Calculated properties

Formula; Symmetry; Case; Theory; Average volume per atom [A^3/atom]
Mo2Ru2CP3; P3m1; -; r2SCAN; 13.2
Nb4AsP3; Cc; ordered Cc structure with 38% unlike-atom pairs; PBE; 16.4
Hf5S6Se4; Cm; (001) in-plane biaxial strain of -3%; SevenNet-0+D3(BJ) (machine-learned potential); 21.6
SrCr2B2O7; C2; -; PBE+U; 15.0
CdZnTe2; R3m; -; PBEsol; 31.0
SrFe2SiO6; C2; -; PBE+U; 12.6
SrCaRu2O6; P4/mmm; -; PBE; 12.3
ZnReS4; P2/m; -; PBEsol; 16.5
InCu3O2; Pmma; -; PBE; 16.2
SnGeSi2O8; Cmm2; -; PBE; 9.6
Ti3NbSi8; C222; -; LDA; 13.7
ZrHfO4; I-4m2; (001) in-plane biaxial strain of +1.5%; PET-MAD-S 1.6 (machine-learned potential); 14.4